## cubic YbNi4Cd [F-43m]
r2SCAN results
near-Fermi-level density of states (DOS, window half-width ≈ 0.4 eV): 2.030 states/eV per atom
max. atomic spin moment ms: 0.359 μB